Computed values

When neutral antisite Pt on the Rh sublattice (Pt_Rh) in Rh2Pt (I4/mmm, #139) (27-atom cell, Pt-rich) is calculated with HSE06 hybrid DFT (remark: doubtful: it includes the strain energy of another functional's geometry), the formation energy E_f is -0.03 eV.
When a neutral Au vacancy (V_Au) (next to 5 In and 3 Sb) in Au4In3Sn3Sb2 (Cm, #8) (36-atom cell, from the pure elements) is calculated with HSE06 hybrid DFT (remark: doubtful: it includes the strain energy of another functional's geometry), the formation energy E_f is 0.79 eV.
When neutral antisite Rh on the Ge sublattice (Rh_Ge) in La2Rh3Ge (R-3m, #166) (24-atom cell, from the pure elements) is calculated with HSE06 hybrid DFT (remark: doubtful: it includes the strain energy of another functional's geometry), the formation energy E_f is 1.09 eV.
We ran SevenNet-l3i5 (machine-learned potential) on a neutral S-on-Se antisite in ZrSSe (P2/m) (24-atom cell, from the pure elements) (remark: doubtful: it includes the strain energy of another functional's geometry) and found that its formation energy E_f is -0.33 eV.
When a neutral Te vacancy (site 2 of 7) in Ge2Sb4STe7 (Cm) (42-atom cell, from the pure elements) is calculated with HSE06 hybrid DFT (remark: doubtful: it includes the strain energy of another functional's geometry), the formation energy E_f is 1.35 eV.
When a neutral Te vacancy (V_Te) (3-fold site) in Cr4AlTe8 (F-43m, #216) (26-atom cell, from the pure elements) is calculated with DFT (PBEsol), the formation energy E_f is 1.84 eV.
When a neutral Ga interstitial in Ga8Te3SeS4 (P1) (32-atom cell, from the pure elements) is calculated with GAM (remark: doubtful: it includes the strain energy of another functional's geometry), the formation energy E_f is 1.91 eV.
When neutral antisite Ca on the Zn sublattice (Ca_Zn) in CaZn2P2 (P-3m1, #164) (30-atom cell, from the pure elements) is calculated with DFT-LDA (remark: doubtful: it includes the strain energy of another functional's geometry), the formation energy E_f is -0.88 eV.
We ran DFT (PBEsol) on a neutral Cu vacancy (V_Cu) in ordered Sr0.5Ca0.5CuP (P-3m1, #164) (24-atom cell, from the pure elements) and found that its formation energy E_f is 0.70 eV.
We ran MS2 on neutral antisite Ge on the Hf sublattice (Ge_Hf) in hafnium germanate (C2/c, #15) (24-atom cell, from the pure elements) (remark: doubtful: it includes the strain energy of another functional's geometry) and found that its formation energy E_f is 8.16 eV.
When a neutral Po vacancy (V_Po) in La2PoH4 (R-3m, #166) (49-atom cell, from the pure elements) is calculated with HSE06 hybrid DFT (remark: doubtful: it includes the strain energy of another functional's geometry), the formation energy E_f is 3.35 eV.
We ran DFT (PBEsol) on a neutral Al-on-Si antisite in NaAlSi (P4/nmm) (24-atom cell, from the pure elements) (remark: doubtful) and found that its formation energy E_f is 0.75 eV.